First-principles data

At the DFT (PBEsol) level, the Σ13 (431)[-111] symmetric tilt grain boundary in rock-salt MgO (remark: from thin grains and few k-points, so it can be tenths of an eV off) shows an E_HOMO − E_VBM,bulk of 0.52 eV and a lowest unoccupied state energy referenced to the bulk conduction-band minimum of -1.00 eV.

At the DFT (r2SCAN) level, the Σ51 (117)[1-10] symmetric tilt grain boundary in diamond-cubic Si (remark: from thin grains and few k-points, so it can be tenths of an eV off; may depend on the cell's size) shows an E_HOMO − E_VBM,bulk of -0.21 eV and a lowest unoccupied state energy referenced to the bulk conduction-band minimum of 0.05 eV.